First-principles data

V3Al [Pm-3n] by PBEsol → formation energy -0.13 eV/atom
PtBiSe [Pmn21, #31] by PET-MAD-S 1.6 (machine-learned potential) → formation energy -0.36 eV/atom
NpIr2Ge2 [I4/mmm, #139] by SevenNet-l3i5 (machine-learned potential) → formation energy -0.36 eV/atom
Fe7Si [I4/mmm, #139] by PBEsol → formation energy -0.18 eV/atom
HfZrS6 [Pm] by rev-vdW-DF2 → formation energy -1.40 eV/atom
V2CSb [P63/mmc] by PBEsol → formation energy -0.38 eV/atom
AsSb [P63mc] by HSE06+D3(BJ) (remark: doubtful: it includes the strain energy of another functional's geometry) → formation energy 0.32 eV/atom
GeSb2S4 [I-4m2] by optB88-vdW → formation energy -0.26 eV/atom
LaSeBr [Pnma, #62] by SCAN (remark: doubtful: it includes the strain energy of another functional's geometry) → formation energy -2.30 eV/atom
Na2CdBr4 [Cmmm, #65] by LDA → formation energy -1.52 eV/atom
VNi7 [I4/mmm, #139] by r2SCAN → formation energy -0.08 eV/atom
Si3H12AlN [R3m] by HSE06 (remark: doubtful: it includes the strain energy of another functional's geometry) → formation energy -0.08 eV/atom